DFT results

- ZnCoLa [P-62m, #189], (10-10) face, 18.2 Å thick layer: r2SCAN+rVV10 density of electronic states g(E) within roughly 0.2 eV on either side of the Fermi level 0.615 states/eV per atom
- Cu5Co2 [C2/m, #12]: optPBE-vdW density of electronic states g(E) within roughly 0.2 eV on either side of the Fermi level 0.651 states/eV per atom, near-EF spin polarization -49.17 %, largest local magnetic moment (spin contribution) 1.474 μB